First-principles data

Ag-decorated Σ9 (221)[1-10] symmetric tilt grain boundary in bcc Mo, solute concentration per unit boundary area: 1.12 nm⁻²; RPBE (remark: the same calculation in r2SCAN missed its lab check); energy change on moving the solute from its most stable bulk Mo site to the most stable segregation site (negative if bound): -1.01 eV